DFT results

PET-MAD-S 1.6 (machine-learned potential) run on HgCd2Mg3Te6 (space group P3m1) finished: enthalpy of formation = -0.8 eV atom⁻¹
r2SCAN+SOC run on PdPtAgTa (space group I-4m2) finished: enthalpy of formation = -0.2 eV atom⁻¹
PET-OMat-S (machine-learned potential) run on AlGa2Ta (space group I4/mmm) finished: enthalpy of formation = -0.2 eV atom⁻¹
DFT (LDA) run on ZrTe4 (space group P4/mcc) finished: enthalpy of formation = -0.6 eV atom⁻¹
SevenNet-l3i5 (machine-learned potential) run on ThCr2Si2-type Rh2BaAs2 finished: enthalpy of formation = -0.8 eV atom⁻¹
hybrid DFT (HSE06) run on TaBaP2 (space group R-3m) finished: enthalpy of formation = -0.9 eV atom⁻¹
DFT (LDA) run on AuPdCuMg (space group Pmmm) finished: enthalpy of formation = -0.5 eV atom⁻¹
DFT (r2SCAN) run on W5NbTa2 (space group P-4m2) finished: enthalpy of formation = -0.1 eV atom⁻¹
optB88-vdW run on Ca4PdZn (space group P4/mmm) finished: enthalpy of formation = -0.4 eV atom⁻¹
r2SCAN+D4 run on LiSb3O4Cl2 (space group Amm2) (remark: doubtful: it includes the strain energy of another functional's geometry) finished: enthalpy of formation = -1.5 eV atom⁻¹
DFT (LDA) run on Co5As (space group Cmmm) (remark: doubtful: it includes the strain energy of another functional's geometry) finished: enthalpy of formation = -0.1 eV atom⁻¹
DFT (LDA) run on MgTiZn (space group P4/nmm) (remark: doubtful: it includes the strain energy of another functional's geometry) finished: enthalpy of formation = -0.1 eV atom⁻¹
r2SCAN+rVV10 run on InTlK2I4 (space group P2/m) finished: enthalpy of formation = -1.3 eV atom⁻¹
DFT (PBEsol) run on Mo3Ni (space group Pm-3n) finished: enthalpy of formation = 0.0 eV atom⁻¹
hybrid DFT (HSE06) run on HfNbCN (space group R3m) finished: enthalpy of formation = -1.2 eV atom⁻¹
DFT (LDA) run on BaAs2Bi (space group C2/m) finished: enthalpy of formation = -0.6 eV atom⁻¹